{"formula": "α-Al2O3", "sg": "R-3c", "case": "Ge on Al's site next to a vacancy of Al, charge 0, spin 1, about C1 symmetry, nucleus: Al with 6 O at 1.82 to 1.99 Å, 1.94 Å from the atom with the most spin", "xc": "HSE06", "remark": "the ground state is unsure", "quadrupole coupling eQVzz/h of ²⁷Al [MHz]": 3.37, "field-gradient asymmetry η": 0.55, "net spin on the atom (in its Voronoi cell) [electrons]": -0.006, "net s spin on the atom (in its PAW sphere) [electrons]": -0.003, "net p spin on the atom (in its PAW sphere) [electrons]": -0.004, "net d spin on the atom (in its PAW sphere) [electrons]": -0.001}
{"formula": "aluminium nitride", "case": "vacancy–B complex (V(Al)–B(Al)), charge 0, spin 3/2, about C1 symmetry, nucleus: Al with 4 N at 1.86 to 1.91 Å, 5.28 Å from the atom with the most spin", "xc": "DD-PBE0 on HSE06 geometries", "remark": "the sign means little, as η is near 1", "quadrupole coupling eQVzz/h of ²⁷Al [MHz]": -2.74}